Computed values

## triclinic MgBi4O8 (#2), +2% biaxial strain in the (001) plane
DFT-r2SCAN results
remark: without LO-TO splitting
highest Γ-point phonon frequency: 546 1/cm

## Li2BaTe2 (I4/mmm)
MACE-MPA-0 (machine-learned potential) results
remark: without LO-TO splitting
highest Γ-point phonon frequency: 331 1/cm

## rhombohedral BaPdZnGa (#160)
DFT-PBEsol results
remark: without LO-TO splitting
highest Γ-point phonon frequency: 205 1/cm

## cubic Pd3In (#221)
DFT (LDA) results
remark: without LO-TO splitting
highest Γ-point phonon frequency: 212 1/cm